Relaxed structures from a DFT study of interstitial O near the interface of amorphous HfO2 on amorphous Al2O3

They can include metastable forms and reference structures, such as a clean host or a free molecule. Learned potentials proposed many of the starting structures, and made any amorphous part.

A periodic cell (Al52Hf40O159), relaxed in HSE06:
251
Lattice="11 0 0 0 11 0 0 0 23.3476" pbc="T T T"
Al 3.269 7.252 0.02
O 0.767 4.577 0.181
Hf 10.994 6.558 0.338
Hf 4.72 2.283 0.436
O 2.536 0.361 0.546
O 9.73 3.067 0.53
O 3.701 5.555 0.549
Hf 1.311 9.751 0.466
O 7.043 7.266 0.6
Hf 8.228 1.813 0.779
Hf 4.541 10.03 0.997
O 1.675 7.75 1.132
Hf 8.014 8.948 1.09
O 9.927 8.137 1.194
O 4.391 7.871 1.36
O 8.576 10.964 1.505
O 7.46 5.02 1.61
O 1.083 2.044 1.74
O 5.057 3.782 1.928
Hf 5.337 5.865 1.853
O 6.295 9.824 1.882
O 4.496 1.15 2.049
O 10.174 5.628 2.019
Hf 0.083 3.8 2.196
O 0.714 10.032 2.364
O 3.266 9.958 2.541
O 7.125 1.798 2.62
Hf 2.415 0.85 2.799
O 1.618 4.492 3.111
Hf 2.876 8.005 3.072
Hf 10.604 8.476 3.154
O 8.433 9.068 3.195
Hf 8.425 5.292 3.348
O 3.882 6.29 3.324
Hf 7.407 10.929 3.398
O 6.587 6.491 3.507
Hf 5.364 2.675 3.648
O 9.559 3.521 3.567
O 1.123 7.317 3.679
O 3.546 1.891 4.162
O 9.422 6.996 4.175
O 7.101 3.975 4.34
O 9.008 0.588 4.494
O 1.331 0.896 4.49
O 4.559 4.258 4.616
Hf 2.661 5.141 4.652
Hf 7.477 7.95 4.75
O 6.396 9.774 4.778
O 3.281 8.6 4.901
O 10.753 9.199 5.022
O 6.492 1.562 5.136
Hf 8.421 2.525 5.058
Hf 10.81 0.144 5.503
O 1.936 3.516 5.604
Hf 5.743 5.571 5.663
O 7.771 6.04 5.738
O 5.788 7.597 5.897
O 1.357 6.073 6.038
Hf 4.676 9.296 6.04
O 4.21 0.279 6.091
Hf 2.668 1.644 6.14
O 10.084 5.104 6.134
Hf 10.553 7.199 6.072
O 10.313 2.106 6.196
O 8.589 8.594 6.251
O 3.833 5.892 6.47
O 1.438 0.034 6.855
O 8.127 3.188 6.913
O 4.378 2.826 7.011
Hf 0.651 4.138 7.025
Hf 5.682 1.25 7.192
O 0.938 8.218 7.319
O 9.918 10.643 7.414
O 7.752 0.833 7.501
O 6.303 5.019 7.535
Hf 8.455 5.123 7.487
Hf 7.944 9.845 7.585
Hf 2.564 6.965 7.672
O 5.902 10.135 7.702
O 3.715 8.704 7.839
O 1.616 2.437 7.85
O 9.624 6.927 7.859
Hf 9.444 1.808 8.091
O 10.085 3.817 8.426
O 1.52 5.34 8.405
Hf 0.655 9.944 8.375
Hf 4.911 4.036 8.641
O 3.875 0.799 8.676
O 6.02 2.351 8.938
O 4.138 5.895 9.311
O 0.007 0.817 9.38
O 8.4 9.238 9.373
Hf 4.288 9.936 9.427
O 8.396 5.487 9.536
Hf 2.219 1.661 9.63
O 3.208 3.511 9.687
O 2.133 10.343 9.752
O 2.257 7.308 9.93
Hf 9.442 7.332 9.865
O 0.01 8.678 9.922
O 8.891 2.183 9.998
O 5.792 8.46 10.018
Hf 2.212 5.226 10.293
O 5.851 10.942 10.44
Hf 9.597 4.061 10.526
O 0.808 3.789 10.565
O 5.624 3.98 10.787
Hf 5.588 1.888 10.882
Hf 4.536 7.146 10.871
O 10.528 6.043 11.014
Hf 7.251 9.597 11.069
O 3.64 8.961 11.238
Hf 10.193 0.854 11.305
O 3.707 1.494 11.262
Hf 1.528 8.891 11.361
O 8.38 7.864 11.493
O 1.281 1.447 11.597
O 8.246 0.272 11.76
O 8.241 4.421 12.036
Al 6.516 4.752 12.047
O 3.219 5.947 12.01
O 6.145 6.492 12.015
O 10.173 2.712 12.117
O 10.983 10.114 12.102
Al 0.877 3.177 12.233
Al 2.732 1.201 12.742
O 6.453 2.056 12.701
Al 10.75 6.261 12.771
O 1.116 7.439 12.828
Al 7.489 7.314 12.969
O 6.841 9.079 12.996
O 0.653 4.771 13.104
O 2.121 10.445 13.215
Al 8.104 1.31 13.324
O 2.234 2.896 13.374
O 9.068 6.311 13.552
Al 2.739 6.593 13.63
O 4.232 0.632 13.665
O 9.819 0.726 13.666
O 6.573 4.587 13.835
Al 0.329 10.657 13.869
Al 8.361 4.521 13.951
O 3.531 8.185 13.999
Al 5.617 1.525 14.202
O 8.613 2.788 14.283
Al 3.564 10.004 14.267
O 7.013 0.448 14.52
O 4.367 5.863 14.486
Al 1.51 4.064 14.683
O 6.747 7.295 14.729
Al 6.826 9.684 14.665
O 0.851 1.176 14.893
Al 10.203 2.094 14.903
Al 4.886 7.525 15.022
Al 5.382 4.604 15.113
O 1.945 5.812 15.07
O 10.804 9.613 15.197
O 10.812 3.784 15.318
O 5.169 9.486 15.293
O 5.216 2.803 15.369
O 8.217 9.155 15.621
O 8.4 5.178 15.781
O 3.045 10.776 15.784
Al 8.191 7.276 15.882
Al 2.179 1.318 16.045
O 2.384 3.17 15.998
O 9.966 7.05 16.182
O 9.622 1.188 16.311
Al 9.315 10.393 16.346
Al 10.209 5.146 16.41
Al 0.038 8.429 16.483
O 4.312 7.354 16.687
Al 2.229 6.21 16.808
O 5.841 4.854 16.866
Al 4.351 10.294 16.991
Al 5.49 2.405 17.142
O 1.604 7.883 17.139
O 5.267 0.738 17.273
Al 7.626 4.598 17.306
O 0.69 5.444 17.325
O 7.237 2.805 17.354
O 7.329 7.154 17.467
Al 8.509 1.623 17.574
O 10.363 9.692 17.618
O 8.019 10.944 17.617
O 2.475 1.526 17.754
Al 2.538 3.363 17.788
Al 5.606 7.632 17.812
O 9.549 4.289 17.893
O 3.179 5.163 17.891
O 5.547 9.35 18.04
O 2.971 10.053 18.204
O 4.404 3.167 18.409
Al 4.9 4.977 18.444
Al 2.124 8.639 18.656
Al 6.918 10.208 18.731
O 1.146 3.501 18.94
Al 0.107 4.974 18.985
O 7.576 5.066 19.039
O 9.14 2.011 19.145
O 5.327 6.583 19.173
Al 7.956 6.908 19.228
Al 10.713 10.356 19.234
Al 2.72 0.5 19.253
O 9.694 6.728 19.261
O 7.705 8.813 19.511
O 0.897 0.587 19.601
Al 8.787 3.794 19.576
O 0.646 8.906 19.615
O 1.113 6.198 19.892
O 3.04 7.935 19.952
O 6.748 0.405 20.107
Al 1.027 2.284 20.203
Al 10.92 7.434 20.194
O 2.775 2.005 20.277
O 5.338 4.447 20.28
Al 3.969 3.244 20.428
O 9.496 10.747 20.412
O 10.212 4.258 20.529
O 3.814 10.659 20.531
Al 8.323 1.226 20.568
Al 2.649 6.345 20.782
O 7.836 2.997 20.868
Al 5.701 6.1 20.998
O 7.277 6.95 20.99
O 2.972 4.588 21.148
Al 3.996 8.904 21.139
Al 7.287 8.7 21.223
Al 5.324 0.293 21.254
O 5.066 2.257 21.446
O 5.691 9.364 21.488
Al 6.399 3.482 21.652
O 4.308 7.005 21.723
O 0.545 2.542 21.894
O 10.53 7.777 21.928
O 10.993 9.097 22.224
Al 9.719 10.556 22.173
O 8.602 0.977 22.324
Al 10.376 3.91 22.352
O 6.37 5.091 22.42
O 1.874 6.485 22.407
O 8.342 9.364 22.476
O 9.417 5.511 22.763
O 3.179 9.062 22.802
Al 2.505 4.639 22.918
O 0.162 0.241 23.039
O 5.238 0.385 23.034
Al 1.36 1.691 23.312
O 6.657 2.71 23.306
O 2.872 2.901 23.252
Al 7.746 5.739 23.342

A periodic cell (Al52Hf40O159, charge -1, net moment 1 μB), relaxed in HSE06:
251
Lattice="11 0 0 0 11 0 0 0 23.3476" pbc="T T T"
Al 7.698 5.7 0.016
Al 3.25 7.285 0.026
O 0.744 4.637 0.151
Hf 10.94 6.642 0.193
Hf 4.714 2.283 0.428
Hf 1.318 9.793 0.443
O 2.567 0.417 0.544
O 9.777 3.014 0.56
O 3.677 5.591 0.558
O 7.008 7.252 0.593
Hf 8.25 1.794 0.778
Hf 4.534 10.049 1.008
O 1.659 7.777 1.136
Hf 7.992 8.935 1.085
O 9.867 8.112 1.207
O 4.375 7.892 1.375
O 8.553 10.953 1.526
O 7.387 5.016 1.634
O 1.135 2.114 1.773
O 5.026 3.786 1.918
Hf 5.312 5.884 1.86
O 6.279 9.819 1.906
O 10.111 5.643 2.011
O 4.524 1.161 2.058
Hf 0.068 3.865 2.176
O 0.688 10.029 2.369
O 3.25 9.983 2.545
O 7.154 1.817 2.649
Hf 2.424 0.883 2.799
O 1.605 4.542 3.114
Hf 2.852 8.027 3.061
Hf 10.603 8.465 3.122
O 8.426 9.071 3.204
Hf 8.427 5.309 3.327
O 3.873 6.319 3.337
Hf 7.405 10.929 3.392
O 6.579 6.511 3.523
Hf 5.371 2.695 3.638
O 9.558 3.541 3.567
O 1.119 7.321 3.71
O 3.555 1.907 4.167
O 9.414 7.005 4.189
O 7.092 3.991 4.345
O 9.002 0.592 4.502
O 1.339 0.902 4.493
O 4.556 4.277 4.605
Hf 2.655 5.163 4.643
Hf 7.481 7.96 4.756
O 6.404 9.788 4.804
O 3.282 8.622 4.896
Hf 8.42 2.537 5.036
O 10.743 9.2 5.012
O 6.481 1.584 5.152
Hf 10.809 0.14 5.485
O 1.936 3.529 5.6
Hf 5.747 5.583 5.653
O 7.77 6.054 5.752
O 5.787 7.607 5.909
Hf 4.675 9.304 6.037
O 4.203 0.288 6.102
Hf 2.661 1.654 6.13
O 10.09 5.111 6.126
O 1.363 6.079 6.052
Hf 10.563 7.211 6.053
O 10.32 2.111 6.187
O 8.591 8.596 6.266
O 3.839 5.895 6.483
O 1.436 0.041 6.853
O 8.139 3.195 6.902
O 4.371 2.837 7.009
Hf 0.653 4.149 7.019
Hf 5.684 1.264 7.178
O 0.947 8.228 7.316
O 9.917 10.652 7.407
O 7.75 0.845 7.504
O 6.305 5.019 7.53
Hf 8.459 5.131 7.476
Hf 7.938 9.857 7.58
Hf 2.569 6.967 7.676
O 5.896 10.151 7.712
O 1.617 2.446 7.849
O 3.716 8.71 7.843
O 9.642 6.926 7.854
Hf 9.448 1.815 8.072
O 10.09 3.823 8.421
O 1.521 5.346 8.413
Hf 0.655 9.951 8.365
Hf 4.907 4.046 8.625
O 3.875 0.815 8.694
O 6.018 2.365 8.93
O 4.133 5.904 9.308
O 0.01 0.822 9.376
O 8.4 9.242 9.366
Hf 4.289 9.948 9.422
O 8.399 5.493 9.529
Hf 2.211 1.67 9.629
O 3.212 3.516 9.694
O 2.131 10.347 9.748
O 2.261 7.312 9.944
Hf 9.449 7.335 9.852
O 0.012 8.682 9.918
O 8.897 2.186 9.988
O 5.792 8.467 10.016
Hf 2.209 5.226 10.297
O 5.85 10.949 10.447
Hf 9.597 4.061 10.513
O 0.812 3.777 10.556
O 5.62 3.99 10.782
Hf 5.568 1.899 10.87
Hf 4.53 7.155 10.867
O 10.538 6.042 11
Hf 7.252 9.599 11.062
O 3.643 8.972 11.237
Hf 10.19 0.857 11.296
O 3.695 1.495 11.271
Hf 1.528 8.898 11.358
O 8.386 7.866 11.484
O 1.272 1.442 11.601
O 8.245 0.275 11.751
O 8.239 4.419 12.021
Al 6.516 4.762 12.034
O 3.227 5.945 12.012
O 6.146 6.502 12.007
O 10.168 2.715 12.112
O 10.974 10.112 12.098
Al 0.872 3.174 12.228
Al 2.721 1.198 12.747
O 6.438 2.05 12.69
Al 10.755 6.261 12.759
O 1.119 7.441 12.822
Al 7.495 7.317 12.962
O 6.853 9.083 12.992
O 0.659 4.773 13.087
O 2.115 10.436 13.206
Al 8.094 1.31 13.312
O 2.228 2.895 13.369
O 9.073 6.305 13.534
Al 2.747 6.59 13.63
O 4.213 0.636 13.681
O 9.811 0.724 13.659
O 6.574 4.597 13.82
Al 8.361 4.521 13.938
Al 0.32 10.65 13.865
O 3.532 8.183 13.994
Al 5.608 1.525 14.201
O 8.603 2.786 14.271
Al 3.555 9.998 14.267
O 7.008 0.45 14.509
O 4.373 5.873 14.49
Al 1.509 4.054 14.677
O 6.755 7.298 14.723
Al 6.83 9.688 14.662
O 0.848 1.167 14.883
Al 10.195 2.088 14.893
Al 4.893 7.535 15.023
Al 5.394 4.615 15.108
O 1.947 5.801 15.059
O 10.8 9.61 15.198
O 5.218 2.821 15.349
O 10.804 3.779 15.29
O 5.171 9.488 15.28
O 8.216 9.16 15.625
O 8.392 5.176 15.766
O 3.017 10.737 15.787
Al 8.189 7.279 15.886
Al 2.172 1.294 16.047
O 2.372 3.148 15.991
O 9.964 7.048 16.161
O 9.618 1.189 16.306
Al 10.192 5.13 16.395
Al 9.317 10.394 16.355
Al 0.033 8.425 16.489
O 4.337 7.387 16.688
Al 2.199 6.193 16.802
O 5.854 4.856 16.858
Al 4.348 10.272 16.99
Al 5.48 2.401 17.12
O 1.602 7.872 17.132
O 5.236 0.739 17.19
O 7.226 2.785 17.348
Al 7.636 4.571 17.301
O 0.673 5.419 17.299
O 7.337 7.16 17.473
Al 8.515 1.624 17.583
O 10.372 9.698 17.622
O 8.025 10.943 17.622
O 2.464 1.51 17.753
Al 2.536 3.349 17.782
Al 5.619 7.639 17.826
O 9.524 4.238 17.852
O 3.178 5.155 17.855
O 5.576 9.363 18.056
O 2.974 10.04 18.21
O 4.399 3.16 18.38
Al 4.894 4.968 18.426
Al 2.117 8.623 18.66
Al 6.966 10.181 18.759
O 1.14 3.505 18.928
Al 0.101 4.996 18.979
O 7.59 5.053 19.031
O 9.749 6.674 19.146
O 9.149 1.999 19.154
O 5.307 6.571 19.163
Al 8.005 6.881 19.216
Al 2.728 0.494 19.259
Al 10.729 10.338 19.259
O 7.778 8.796 19.518
O 0.911 0.579 19.616
Al 8.795 3.781 19.577
O 0.638 8.877 19.613
O 1.151 6.211 19.84
O 3.064 7.953 19.947
O 6.774 0.405 20.105
Al 1.032 2.291 20.2
Al 10.903 7.399 20.2
O 2.783 2.017 20.263
O 5.344 4.433 20.255
Al 3.968 3.256 20.448
O 9.525 10.745 20.439
O 10.213 4.273 20.515
O 3.837 10.669 20.529
Al 8.354 1.206 20.591
Al 2.657 6.371 20.771
O 7.852 2.986 20.88
Al 5.695 6.092 20.984
O 7.279 6.925 20.959
O 2.982 4.615 21.15
Al 4.023 8.907 21.139
Al 7.334 8.671 21.231
Al 5.354 0.28 21.253
O 5.729 9.356 21.445
O 5.069 2.258 21.454
Al 6.41 3.47 21.658
O 4.319 7.018 21.721
O 10.264 7.396 21.812
O 0.559 2.574 21.884
Al 9.799 10.526 22.209
O 8.621 0.954 22.34
O 0.094 9.196 22.308
Al 10.358 3.906 22.358
O 6.328 5.079 22.415
O 1.873 6.541 22.382
O 8.346 9.369 22.494
O 9.326 5.367 22.822
O 3.215 9.091 22.805
Al 2.489 4.677 22.916
O 5.264 0.377 23.033
O 0.143 0.363 23.149
O 2.877 2.945 23.245
Al 1.356 1.742 23.34
O 6.666 2.705 23.319

A periodic cell (Al52Hf40O159, charge -2), relaxed in HSE06:
251
Lattice="11 0 0 0 11 0 0 0 23.3476" pbc="T T T"
Al 7.927 5.462 0.049
Al 3.322 7.071 0.047
O 0.814 4.484 0.139
Hf 0.09 6.558 0.193
Hf 4.673 2.105 0.389
Hf 1.264 9.486 0.379
O 2.398 0.199 0.543
O 9.918 2.89 0.481
O 3.646 5.364 0.634
Hf 8.2 1.965 0.861
Hf 4.906 9.603 0.859
Hf 8.052 8.852 1.042
O 10.268 8.381 1.104
O 7.983 6.804 1.204
O 1.782 7.556 1.158
O 7.907 4.252 1.367
O 4.399 7.602 1.447
O 8.521 0.002 1.486
O 1.107 1.934 1.751
O 5.133 3.652 1.847
O 10.355 5.707 1.99
O 4.503 1.204 2.105
Hf 0.169 3.766 2.117
O 6.386 9.682 2.165
Hf 4.894 5.621 2.271
O 3.606 9.914 2.421
O 1.101 9.709 2.468
Hf 2.497 0.674 2.722
O 7.162 1.777 2.729
O 1.737 4.432 3.015
Hf 8.424 5.276 2.975
Hf 2.772 8.21 3.07
Hf 10.617 8.226 3.124
O 8.569 9.007 3.182
O 6.57 6.356 3.395
Hf 7.526 10.881 3.385
O 9.633 3.551 3.483
Hf 5.332 2.597 3.601
O 3.712 6.519 3.595
O 1.16 7.132 3.823
O 3.529 1.879 4.167
O 4.567 4.426 4.241
O 9.376 6.88 4.176
O 7.181 4.058 4.284
O 1.35 0.831 4.431
O 9.059 0.648 4.504
Hf 2.427 5.305 4.623
Hf 7.475 7.895 4.689
O 3.155 8.898 4.895
O 10.773 9.158 4.931
Hf 8.444 2.62 4.983
O 6.618 9.83 5.01
O 6.462 1.69 5.201
Hf 10.829 0.1 5.443
O 1.89 3.568 5.576
Hf 5.672 5.571 5.611
O 5.621 7.593 5.599
O 7.628 6.178 5.896
Hf 4.645 9.328 6.032
O 4.197 0.315 6.103
Hf 2.624 1.669 6.06
O 9.995 5.087 6.139
O 1.246 6.057 6.142
Hf 10.459 7.195 6.077
O 10.354 2.136 6.207
O 8.637 8.531 6.195
O 3.758 5.858 6.445
O 1.414 0.049 6.847
O 8.116 3.183 6.889
O 4.342 2.872 6.95
Hf 0.586 4.115 7.019
Hf 5.671 1.294 7.15
O 0.894 8.222 7.325
Hf 7.888 9.841 7.449
O 9.88 10.631 7.352
O 7.712 0.827 7.52
O 6.216 4.987 7.505
Hf 8.375 5.123 7.482
Hf 2.503 6.947 7.695
O 5.847 10.141 7.719
O 1.617 2.451 7.84
O 3.701 8.679 7.812
O 9.597 6.896 7.876
Hf 9.407 1.808 8.044
Hf 0.608 9.958 8.342
O 10.044 3.814 8.436
O 1.494 5.305 8.43
Hf 4.833 4.043 8.607
O 3.851 0.822 8.695
O 5.965 2.385 8.922
O 4.087 5.911 9.301
O 8.31 9.22 9.27
O 10.968 0.815 9.353
Hf 4.267 9.948 9.397
O 8.332 5.489 9.536
Hf 2.191 1.657 9.603
O 3.164 3.514 9.723
O 2.099 10.336 9.725
Hf 9.398 7.345 9.842
O 2.192 7.309 9.927
O 10.95 8.707 9.914
O 8.86 2.179 9.976
O 5.753 8.468 10.01
Hf 2.16 5.226 10.309
O 5.807 10.956 10.449
Hf 9.553 4.061 10.503
O 0.748 3.807 10.57
O 5.584 4.005 10.793
Hf 5.541 1.914 10.871
Hf 4.503 7.153 10.864
O 10.492 6.061 10.994
Hf 7.227 9.613 11.017
O 3.6 8.961 11.219
Hf 10.158 0.862 11.275
O 3.672 1.497 11.27
Hf 1.486 8.905 11.337
O 8.348 7.891 11.471
O 1.239 1.459 11.579
O 8.219 0.28 11.741
O 8.217 4.436 12.028
Al 6.498 4.779 12.033
O 3.196 5.966 12.021
O 6.12 6.521 12.005
O 10.118 2.71 12.099
O 10.947 10.126 12.098
Al 0.818 3.18 12.226
Al 2.691 1.222 12.735
O 6.414 2.074 12.693
Al 10.719 6.278 12.749
O 1.089 7.452 12.813
Al 7.465 7.346 12.963
O 6.825 9.106 12.972
O 0.595 4.777 13.101
O 2.089 10.471 13.198
Al 8.077 1.341 13.303
O 2.181 2.912 13.356
O 9.046 6.338 13.531
Al 2.727 6.623 13.637
O 4.175 0.687 13.704
O 9.784 0.747 13.665
O 6.566 4.654 13.823
Al 8.346 4.558 13.949
Al 0.29 10.676 13.865
O 3.496 8.213 14.011
Al 5.586 1.557 14.224
O 8.59 2.82 14.274
Al 3.523 10.028 14.263
O 6.992 0.479 14.499
O 4.353 5.924 14.511
Al 6.812 9.717 14.64
Al 1.478 4.073 14.674
O 6.739 7.333 14.738
O 0.813 1.192 14.897
Al 10.161 2.106 14.921
Al 4.875 7.585 15.045
Al 5.4 4.683 15.118
O 1.919 5.824 15.058
O 10.786 9.631 15.195
O 5.216 2.899 15.33
O 10.79 3.8 15.339
O 5.152 9.519 15.254
O 8.188 9.192 15.619
O 8.388 5.215 15.784
O 2.978 10.729 15.787
Al 8.171 7.32 15.916
Al 2.174 1.311 16.018
O 2.374 3.174 15.963
O 9.948 7.091 16.184
O 9.546 1.199 16.315
Al 10.192 5.181 16.418
Al 9.265 10.407 16.385
Al 0.033 8.461 16.485
O 4.367 7.436 16.722
Al 2.194 6.233 16.799
O 5.862 4.92 16.873
O 5.221 0.801 17.027
Al 4.368 10.301 16.967
Al 5.483 2.458 17.087
O 1.614 7.923 17.122
O 7.218 2.854 17.346
O 0.659 5.528 17.332
Al 7.643 4.663 17.352
O 7.384 7.2 17.537
Al 8.434 1.621 17.597
O 10.334 9.694 17.622
O 2.485 1.53 17.71
O 8 10.93 17.689
Al 2.545 3.363 17.755
O 3.182 5.18 17.827
O 9.537 4.372 17.905
Al 5.651 7.678 17.877
O 5.616 9.416 18.027
O 3.017 10.062 18.213
O 4.413 3.194 18.373
Al 4.89 5.011 18.425
Al 2.137 8.655 18.657
O 1.147 3.559 18.856
Al 6.977 10.15 18.89
Al 0.134 5.068 19.02
O 9.087 2.068 19.133
O 7.62 5.126 19.095
Al 2.646 0.517 19.229
O 5.313 6.574 19.189
Al 10.678 10.381 19.234
Al 8.046 6.979 19.366
O 0.832 0.658 19.492
O 9.787 6.761 19.509
Al 8.819 3.837 19.598
O 0.677 8.981 19.62
O 7.777 8.806 19.672
O 1.173 6.238 19.926
O 3.05 7.915 19.942
O 6.732 0.509 20.082
Al 0.976 2.348 20.136
O 2.735 2.052 20.171
O 5.374 4.409 20.293
Al 3.987 3.209 20.373
Al 0.054 7.534 20.425
O 9.486 10.842 20.412
O 10.337 4.131 20.495
Al 8.291 1.305 20.586
O 3.613 10.715 20.599
Al 2.728 6.298 20.792
O 7.875 3.071 20.917
Al 5.754 6.046 21.033
O 5.61 9.43 21.002
O 2.994 4.512 21.107
O 7.27 6.94 21.054
Al 3.919 8.947 21.094
Al 5.247 0.281 21.173
O 5.045 2.191 21.38
Al 7.154 8.662 21.479
Al 6.378 3.448 21.664
O 4.324 6.873 21.732
O 0.557 2.382 21.866
O 0.15 8.052 22.11
Al 9.584 10.655 22.169
Al 10.473 3.805 22.335
O 8.532 1.042 22.354
O 1.959 6.308 22.415
O 8.594 9.25 22.424
O 6.467 5.051 22.46
O 9.554 5.405 22.656
O 3.198 8.889 22.789
Al 2.523 4.504 22.881
O 0.121 10.947 22.932
O 5.169 0.209 22.981
O 6.572 2.551 23.241
O 2.853 2.755 23.199
O 6.402 8.597 23.218
Al 1.312 1.528 23.31
